monoclinic CHf2NTi2 (#3), periodic 2/2 multilayer / PBEsol / mean bond length at the Ti site for 3-fold coordination 2.106 Å / mean bond length at the Hf site for 3-fold coordination 2.213 Å